First-principles data

the gas-phase addition MoOCl3 + Si2H6 → Mo(SiH3O)(SiH3)Cl3 by ωB97X-D3(BJ) => Hirshfeld partial charge on the Mo atom of the first reactant 0.76 e, r_Si–Si (reacting bond, reactant 2) 2.33 Å, Mayer bond index of the reacting Si–Si bond of the second reactant 0.95, Hirshfeld atomic charge of Si at the reaction center in reactant 2 0.2 e
gas-phase addition of H2S to MoO2Br2 to form MoO(OH)(SH)Br2 by ωB97X-D3(BJ) => Hirshfeld partial charge on the Mo atom of the first reactant 0.83 e, H–S interatomic distance for the bond undergoing reaction in the second reactant 1.34 Å, Mayer bond order in reactant 2 of the H–S bond involved in the reaction 0.99